Simulation summary

According to PBEsol, the (11-20) surface of LiFeO2 in R-3m (5.6 Å film) has a calculated E_gap of 0.00 eV.